With PBEsol on HSE06 geometries, we obtain for the mean line of the regular Al atoms inside the amorphous Al2O3 in a stack of Al<sub>2</sub>O<sub>3</sub> on arsenic-terminated (001) In<sub>0.5</sub>Ga<sub>0.5</sub>As (remark: one small model of the interface; the alloy is an ordered stand-in; the frozen core made Al's shifts 12% off in test molecules) a SD of the initial-state Al 2p CLS over atomic sites of 0.36 eV.

With r2SCAN+rVV10, we obtain for Li/InSe monolayer with one upper-face Se monovacancy (one Li atom, no substrate) (adatom binding site reached from the lower side) a Bader partial charge of lithium of 0.91 e, a m<sub>Hirshfeld</sub>(Li) of 0.00 Bohr magnetons, a net magnetic moment (spin) of 1 Bohr magnetons and a d<sub>min</sub>(Li–Se) of 2.54 Å.

Calculations on gaseous SeCl(NEtMe) with PBE0-D3(BJ) yield a magnitude of the dipole moment of 2.90 D, a HOMO energy, E<sub>HOMO</sub> of -6.53 eV, a calculated ε<sub>LUMO</sub> − ε<sub>HOMO</sub> of 4.81 eV, a zero-point vibrational energy (ZPVE) of 294.7 kJ mol⁻¹, a S⦵(298 K) of 388 J/(mol K) and a harmonic wavenumber of the strongest infrared band of 3016 1/cm.

With CCSD(T)//ωB97X-D3(BJ), we obtain for H atom loss from gaseous BH<sub>2</sub>(OH<sub>2</sub>) to form BH(OH<sub>2</sub>) (remark: not checked against measurements; a structure keeps a stray imaginary mode; the neutral has a lower form) a bond dissociation energy at 0 K of 3.72 eV.

With r2SCAN+rVV10//rev-vdW-DF2, we obtain for CF<sub>2</sub>* → CF* + F* on Ru(0001) precovered with 3.9 C/nm² (slab area 1.02 × 10⁻¹⁴ cm² per cell) (remark: not checked against measurements; the search may have missed a lower arrangement of the layer) a reaction energy E<sub>rxn</sub>, non-interacting separate adsorbates of -0.67 eV.

Calculations on the surface reaction CH<sub>2</sub>CH_ads → C<sub>2</sub>H<sub>2</sub>_ads + H_ads on NiSi(111), Ni/Si termination with harmonic transition-state theory on r2SCAN+rVV10//rev-vdW-DF2 (remark: the same calculation in rev-vdW-DF2 missed its lab check on barriers) yield a log10 of the forward rate constant in s⁻¹ at 200 °C of -0.2, a log10 of the forward rate constant in s⁻¹ at 300 °C of 2.2, a log10 of the forward rate constant in s⁻¹ at 400 °C of 3.8 and a base-10 logarithm of the per-site reverse rate constant in s⁻¹ at 300 °C and unit coverages of 2.5.

Calculations on the H<sub>i</sub>-Zr<sub>Hf</sub> associate in monoclinic HfO<sub>2</sub> (C1 geometry, q = +1) with HSE06 at r2SCAN's lattice yield a H–O bond length at the defect of 0.975 Å and a H...O separation between the hydrogen of the defect and the closest acceptor it points towards of 1.918 Å.

With r²SCAN, we obtain for an O atom (bonded to 2 Ga and 1 Zn; to 2 Ga and 2 Zn without the defect; 2.89 Å from the defect) at an O vacancy holding one H (charge -1; as H on metal; the missing O was bonded to 2 Ga and 1 Zn; nearest metals Ga at 1.3 Å, Ga at 2.0 Å, Zn at 2.1 Å, Ga at 3.1 Å and Ga at 3.3 Å) in amorphous Ga-Zn oxide (Ga:Zn = 2:1) (remark: such values missed their lab check; a learned potential made the glass; metals trap two of the electrons, and in HSE06 such forms are almost never as stable as charge +1; the sign means little, as η is near 1) a ¹⁷O quadrupolar coupling constant C_Q of 4.35 MHz and a η<sub>Q</sub> of 0.94.

Calculations on the reaction SiMe3(OMe) → SiMe3* + OMe* (SiMe3(OMe) = methoxytrimethylsilane) on bare W(110) (1.13 nm² cell) with r2SCAN+rVV10 yield a Si–O separation at the saddle point for the bond that breaks of 1.79 Å and a lower bound for the imaginary normal-mode frequency of the first-order saddle point of 97 1/cm.

Calculations on an O atom (bonded to 1 In, 1 Ga and 1 Zn; 3.16 Å from the defect) at interstitial H (charge -1; as H on metal; nearest metals Zn at 1.7 Å, In at 1.9 Å, Ga at 3.1 Å, Ga at 3.4 Å and Zn at 3.4 Å) in amorphous InGaZnO4 of low density (5.53 g/cm³) with LAK on r2SCAN geometries (remark: such values missed their lab check; a learned potential made the glass; usually not the lowest form at this charge) yield a ¹⁷O quadrupolar coupling constant C_Q of 4.69 MHz.

With HSE06 on r2SCAN geometries, we obtain for an O atom (bonded to 1 In and 2 Ga; 1.61 Å from the defect) at interstitial H (charge -1; as a hydroxyl; nearest metals Ga at 2.4 Å, Ga at 2.5 Å, Ga at 2.5 Å, Ga at 2.8 Å and In at 2.9 Å) in amorphous ternary oxide containing indium and gallium in a mole ratio of 1 to 1 (remark: such values missed their lab check; a learned potential made the glass; it may ionize in a larger cell; metals trap two of the electrons, and in HSE06 such forms are almost never as stable as charge +1; includes a lasting rearrangement of the glass) a ¹⁷O quadrupolar coupling constant C_Q of 4.22 MHz.

Calculations on a single Ir adatom on a pseudomorphic Rh bilayer on Ir(111) with RPBE (remark: the same calculation in r2SCAN+rVV10 missed its lab check on metal adatoms; functionals disagree on its spin; the added element's arrangement is assumed) yield an E<sub>ads</sub> (vs. isolated atom, negative = bound) of -4.687 eV.

With ωB97X-D3(BJ), we obtain for gaseous WHF5 (name: pentafluorohydridotungsten) a zero-point energy correction of 0.569 eV, a harmonic wavenumber of the lowest-frequency vibration of 6 1/cm and a harmonic wavenumber of the highest-frequency mode of 2139 1/cm.

Calculations on the Mg<sub>Si</sub>-Mg<sub>Si</sub> associate in quartz (O<sub>2</sub>Si) [#154] (charge 0, atom: O with 2 O at 1.41 to 1.52 Å, part of the defect) with r²SCAN yield an O Bader charge q (ground state) of -0.07 e.

With PBEsol, we obtain for wurtzite AlN with 8.33% La on the cation sublattice ((0001) film, 0% epitaxial strain, one Al<sub>44</sub>La<sub>4</sub>N<sub>48</sub> SQS supercell) (remark: not checked against measurements) an ε<sub>⊥</sub>(0) relative to c at fixed strain of 10.04 and a static dielectric constant along c at fixed strain of 12.11.

Calculations on the reaction I* + H* → HI(g) (recombinative desorption) at facing atoms of two dimer rows (Ge-I and Ge-H) on otherwise clean Ge(001)-(2×1) surface (slab model with a 2.56 nm² lateral cell) with r2SCAN+rVV10 (remark: not checked against measurements) yield a ΔE<sub>rxn</sub> (separated products) of 1.97 eV.